Simulation summary

4-atom Cu cluster on a free-standing MoS2 monolayer with 1/16 of the top-layer S atoms removed, putative global minimum, unreacted with the surface by HSE06+D3(BJ)//r2SCAN+rVV10 (remark: the same calculation in r2SCAN+rVV10 missed its lab check) → per-atom atomization energy of the supported cluster, to free atoms and the bare surface 2.86 eV
Sn_3 supported on non-terminated Si(100) with a p(2×2) buckled-dimer structure, putative global minimum, unreacted with the surface by rev-vdW-DF2 (remark: the same calculation in r2SCAN+rVV10 missed its lab check; the program warned about an electronic state) → per-atom atomization energy of the supported cluster, to free atoms and the bare surface 3.63 eV
TiN(100)-supported Pd_5 cluster (bare support), putative global minimum, unreacted with the surface by r2SCAN+rVV10 (remark: this method missed its lab check) → per-atom atomization energy of the supported cluster, to free atoms and the bare surface 3.59 eV, dissociation energy into adsorbed 3-atom and 2-atom clusters 1.67 eV
6-atom cluster of tin on an α-cristobalite SiO2(101) slab terminated with 4.9 single silanols nm⁻², putative global minimum, unreacted with the surface by rev-vdW-DF2 (remark: the same calculation in r2SCAN+rVV10 missed its lab check; the program warned about an electronic state) → per-atom atomization energy of the supported cluster, to free atoms and the bare surface 2.75 eV